Calculated properties

We ran PET-OMat-S (machine-learned potential) on Ru2NbTi (space group P4/mmm) and found that its lowest ω_opt(Γ) (< 0 if imaginary) is 135.2 cm⁻¹.

When Zr2SrBaO6 (space group Pmm2) is calculated with rigid-ion Morse (force field) (remark: doubtful), the lowest ω_opt(Γ) (< 0 if imaginary) is 75.81 cm⁻¹.

We ran GGA-PBEsol on GaScO3 (space group C2/m) and found that its lowest ω_opt(Γ) (< 0 if imaginary) is 90.04 cm⁻¹.

We ran PET-OMAD-S (machine-learned potential) on ordered Sn0.25Si0.75 (space group P3m1) and found that its lowest ω_opt(Γ) (< 0 if imaginary) is 62.46 cm⁻¹.

We ran PBEsol+D3 on Zn2SeTe (space group P3m1) (+3% biaxial strain in the (0001) plane, other dimensions held) and found that its lowest ω_opt(Γ) (< 0 if imaginary) is 41.75 cm⁻¹.

When ordered Ge0.75Si0.25 (space group P3m1) (+0.75% (0001) biaxial strain) is calculated with PET-OMat-S (machine-learned potential), the lowest ω_opt(Γ) (< 0 if imaginary) is 52.72 cm⁻¹.

When ZrHfAs2P2 (space group Pm) is calculated with PET-MAD-S 1.6 (machine-learned potential), the lowest ω_opt(Γ) (< 0 if imaginary) is 83.28 cm⁻¹.

When MnGeO3 (space group R3c) is calculated with rigid-ion Morse (force field) (remark: doubtful), the lowest ω_opt(Γ) (< 0 if imaginary) is 10.28 cm⁻¹.

When ordered Ba0.5Ca0.5O (space group P4/mmm) (in the unit cell of BaSrO2) is calculated with GGA-PBE, the lowest ω_opt(Γ) (< 0 if imaginary) is -211.5 cm⁻¹ and the ε∞ (isotropic average) is 4.105.

When Tc2ThSi2 (space group I4/mmm) (+0.8% (001) biaxial strain) is calculated with r²SCAN, the lowest ω_opt(Γ) (< 0 if imaginary) is 75.44 cm⁻¹.

When Ti3SnC2Ge2 (space group P3m1) is calculated with PET-OMAD-S (machine-learned potential), the lowest ω_opt(Γ) (< 0 if imaginary) is -90.10 cm⁻¹.

When tetragonal GeS2 (space group I-42d) is calculated with GGA-PBEsol, the lowest ω_opt(Γ) (< 0 if imaginary) is 88.92 cm⁻¹.

When Cu2O (space group Pn-3m) (+1.5% uniaxial deformation along [001], cell otherwise fixed) is calculated with PBE+D3(BJ), the lowest ω_opt(Γ) (< 0 if imaginary) is 65.10 cm⁻¹.

We ran PET-OMat-S (machine-learned potential) on inverse perovskite AlSc3C and found that its lowest ω_opt(Γ) (< 0 if imaginary) is 182.9 cm⁻¹.

When AgCuNiBi (space group F-43m) is calculated with GGA-PBEsol, the lowest ω_opt(Γ) (< 0 if imaginary) is 85.13 cm⁻¹.

We ran PET-OMAD-S (machine-learned potential) on ordered Si0.5Ge0.5 (space group P3m1) (+1.6% biaxial strain in (0001), no Poisson relaxation) and found that its lowest ω_opt(Γ) (< 0 if imaginary) is 55.97 cm⁻¹.

When ordered In0.5Al0.5N (space group P3m1) (+1.6% (0001) biaxial strain) is calculated with GGA-PBEsol, the lowest ω_opt(Γ) (< 0 if imaginary) is 147.3 cm⁻¹.

We ran rigid-ion Morse (force field) on Zr6SiGeO16 (space group C2) and found that its lowest ω_opt(Γ) (< 0 if imaginary) is 93.55 cm⁻¹.

We ran PET-MAD-S 1.6 (machine-learned potential) on Re3Al (space group Fm-3m) and found that its lowest ω_opt(Γ) (< 0 if imaginary) is 101.3 cm⁻¹.

We ran GGA-PBE on ordered AlAs0.75Sb0.25 (space group R3m) (-1% (0001) biaxial strain) and found that its lowest ω_opt(Γ) (< 0 if imaginary) is 47.65 cm⁻¹.

When ZrGeTe (space group P4/nmm) (under uniaxial strain of +1.2% in the [001] direction) is calculated with PBE+D3(BJ), the lowest ω_opt(Γ) (< 0 if imaginary) is 97.53 cm⁻¹.

When Pt4YSrC4 (space group F222) is calculated with MACE-MPA-0 (machine-learned potential) (remark: doubtful: it relaxed to a cell whose proportions differ from the given one's by over 8%), the lowest ω_opt(Γ) (< 0 if imaginary) is -191.8 cm⁻¹.

When CuTi (space group P-6m2) is calculated with EAM (force field) (remark: doubtful: it relaxed to a cell whose proportions differ from the given one's by over 8%), the lowest ω_opt(Γ) (< 0 if imaginary) is 116.8 cm⁻¹.

When NiPdPtFe (space group Pmmm) is calculated with MACE-MPA-0 (machine-learned potential), the lowest ω_opt(Γ) (< 0 if imaginary) is 114.9 cm⁻¹.